DFT results

hybrid DFT (HSE06) gives trigonal CdPt2 (#164) a volume of 16.3 Å^3/atom.